Computed values

At the r2SCAN+rVV10 level, a surface Ga atom (bonded to 3 N, and to O of the adsorbate; 1.8 Å below the adsorbate-free surface's top heavy atom) beside reacted atomic O (turned into H2NO (with NH2 from the slab, on Ga)) on GaN(10-10) with coadsorbed NH2 and H, one on each first-layer Ga and N atom, respectively (coverage 1.01 per nm²) (remark: other products may be lower) shows a shortest Ga-N bond distance of 1.93 Å, a length of the longest gallium–nitrogen bond of 1.94 Å and a r(Ga_surf–O_ads) of 1.85 Å.